DFT results

LAK on r²SCAN geometries run on InGaZnO4 (amorphous, low density, 4.75 g/cm³), Zn atom (bonded to 4 O at 1.94 to 2.01 Å), defect-free, quenched sample 7 (remark: such values missed their lab check; a learned potential made the glass; the sign means little, as η is near 1) finished: quadrupole coupling C_Q of ⁶⁷Zn = 14.2 MHz